DFT results

Calculations on VCuF6 (space group R-3, rhombohedral) with HSE06 (remark: doubtful) yield a calculated energy band gap of 0.96 eV.